{"compound": "GeSi₃", "space_group": "P4̄m2, tetragonal", "system": "Au in an interstitial position (Auᵢ), chemically ordered alloy, elemental reservoirs (Δμi = 0 for all species)", "method": "rev-vdW-DF2 with HSE06 band edges", "remark": "a lower state may be missing; not checked against measurements", "formation energy with Fermi level in mid gap [eV]": 2.68, "most stable charge with Fermi level in mid gap [e]": 1}
{"compound": "corundum-type gallium oxide", "system": "substitutional As impurity at the Ga site (As_Ga), chemical potentials referenced to the elemental phases", "method": "rev-vdW-DF2 with HSE06 band edges", "remark": "not checked against measurements", "formation energy with Fermi level in mid gap [eV]": 1.72, "most stable charge with Fermi level in mid gap [e]": 2}
{"compound": "BN", "space_group": "F-43m", "system": "Ru on B's site, with the pure elements as reservoirs", "method": "DFT-HSE06", "remark": "a hybrid suits this metal reservoir poorly; not checked against measurements", "formation energy with Fermi level in mid gap [eV]": 10.20, "most stable charge with Fermi level in mid gap [e]": 1, "formation energy with Fermi level at valence band top (charge +1) [eV]": 7.31, "formation energy with Fermi level at valence band top (charge 0) [eV]": 10.60, "formation energy with Fermi level at valence band top (charge -1) [eV]": 15.06, "formation energy with Fermi level at valence band top (charge -2) [eV]": 20.46}
{"compound": "CuAu-ordered GaAlAs2", "space_group": "P-4m2", "system": "Be on Ga's site, an ordered alloy, with the pure elements as reservoirs", "method": "DFT-HSE06", "remark": "not checked against measurements", "formation energy with Fermi level in mid gap [eV]": 0.42, "most stable charge with Fermi level in mid gap [e]": -1, "formation energy with Fermi level at valence band top (charge -1) [eV]": 1.34}